Simulation summary

Calculations on the (11-20) surface of ZrNbCGe (space group P-3m1) (4.9 Å film) with r2SCAN meta-GGA yield a specific surface energy of 2.19 J m⁻².